Relaxed structures from a DFT study of the aqueous half-reaction [TeOF3(OH)2]⁻ + 2 H⁺ + 2 e⁻ ⇌ [TeF3(OH)2]⁻ + H2O

They can include metastable forms and fragments. Learned potentials proposed many of the starting structures.

A dissolved species (3 F, 2 H, 2 O and 1 Te atoms, charge -1, singlet), relaxed in B3LYP-D4 in a continuum of water:
8
pbc="F F F"
Te 0.003 -0.374 -0.715
F 1.422 1.038 -1.261
F -1.517 -1.53 0.105
F -1.499 0.946 -1.451
O -0.254 0.763 0.873
O 1.368 -1.321 0.446
H 1.421 -0.941 1.341
H -0.944 1.418 0.661

A dissolved species (3 F, 1 O and 1 Te atoms, charge -1, singlet), relaxed in B3LYP-D4 in a continuum of water:
5
pbc="F F F"
Te -0.034 0.022 0.565
F -1.615 -1.3 0.326
F 0.754 -1.051 -0.907
F 1.775 1.029 0.442
O -0.881 1.301 -0.425

A dissolved species (3 F, 2 H, 2 O and 1 Te atoms, charge -1, singlet), relaxed in B3LYP-D4 in a continuum of water:
8
pbc="F F F"
Te -0.595 0.398 -0.088
F 0.503 1.531 -1.436
F -1.387 -0.73 1.466
F -0.702 2.089 1.16
O 1.099 0.244 0.897
O 0.095 -1.324 -0.978
H 1.554 -0.563 0.596
H -0.566 -1.645 -1.616

A dissolved species (3 F, 2 H, 2 O and 1 Te atoms, charge -1, singlet), relaxed in B3LYP-D4 in a continuum of water:
8
pbc="F F F"
Te -0.754 -0.325 -0.138
F -0.347 -1.798 1.23
F -1.925 0.635 1.352
F -0.739 1.47 -1.19
O 0.737 0.537 0.827
O 0.645 -1.107 -1.405
H 0.835 1.441 0.475
H 1.549 -0.853 -1.151

A dissolved species with 12 outer waters (3 F, 26 H, 14 O and 1 Te atoms, charge -1, singlet), relaxed in B3LYP-D4 in a continuum of water:
44
pbc="F F F"
Te 0.813 -1.396 -0.935
F 2.371 -0.132 -1.509
F -0.773 -2.443 -0.044
F -0.733 -0.077 -1.927
O 0.537 -0.183 0.553
O 2.091 -2.439 0.18
H 1.961 -2.339 1.169
H 0.701 0.796 0.345
O 2.17 -5.119 -0.387
H 2.192 -4.146 -0.208
H 2.636 -5.229 -1.229
O -2.832 3.025 -0.482
H -2.362 3.133 0.373
H -3.037 2.06 -0.513
O 3.529 2.104 -0.492
H 3.233 1.24 -0.852
H 4.141 1.882 0.226
O -3.062 0.244 -0.526
H -2.259 0.082 -1.068
H -2.734 0.165 0.398
O -1.042 -2.47 2.691
H -1.014 -2.556 1.715
H -1.397 -1.569 2.817
O 1.7 -2.337 2.845
H 0.711 -2.353 2.889
H 1.953 -1.475 3.209
O -0.632 -5.204 -0.538
H -0.791 -4.255 -0.375
H 0.349 -5.271 -0.524
O 0.891 2.398 0.224
H 0.449 2.577 -0.645
H 1.861 2.471 0.058
O -1.779 0.23 1.981
H -1.698 1.195 2.138
H -0.959 0.016 1.479
O -0.595 2.586 -2.047
H -1.423 2.841 -1.567
H -0.64 1.601 -2.094
O -1.243 3.002 1.86
H -1.136 3.692 2.532
H -0.368 2.912 1.418
O -0.277 3.793 -4.497
H -0.429 3.347 -3.628
H -1.073 3.601 -5.014

A dissolved species with 12 outer waters (3 F, 28 H, 15 O and 1 Te atoms, charge -1, singlet), relaxed in B3LYP-D4 in a continuum of water:
47
pbc="F F F"
Te -0.75 0.192 -0.644
F 0.482 1.979 -1.03
F -2.034 -1.177 0.098
F -2.482 0.994 -1.787
O -1.471 1.313 0.784
O 0.648 -0.492 0.652
H 0.841 0.116 1.415
H -1.562 2.286 0.549
O -0.103 -2.326 -1.916
H 0.851 -2.405 -2.158
H -0.29 -3.079 -1.305
O 3.15 -0.674 -0.533
H 2.27 -0.641 -0.09
H 3.196 0.178 -1.025
O -1.648 -2.046 3.741
H -2.537 -2.249 3.414
H -1.554 -1.063 3.636
O -1.284 0.647 3.441
H -0.314 0.787 3.461
H -1.491 0.86 2.503
O 0.309 -2.889 1.964
H 0.459 -2.048 1.47
H -0.401 -2.657 2.608
O 1.384 1.108 2.745
H 1.516 1.946 2.23
H 2.257 0.859 3.083
O -0.662 -4.329 -0.108
H -0.117 -5.123 -0.209
H -0.31 -3.872 0.703
O -2.664 3.564 -2.271
H -2.651 2.579 -2.155
H -3.589 3.792 -2.446
O -1.802 3.911 0.285
H -2.174 3.909 -0.635
H -2.519 4.24 0.848
O 1.515 3.266 1.111
H 2.413 3.527 0.858
H 1.135 2.848 0.305
O 2.983 1.693 -1.983
H 2.061 1.863 -1.684
H 3.499 2.437 -1.637
O 2.581 -2.412 -2.529
H 2.87 -1.812 -1.789
H 2.991 -3.269 -2.337
O -1.917 -1.8 -3.884
H -1.248 -2.035 -3.195
H -1.837 -2.496 -4.553
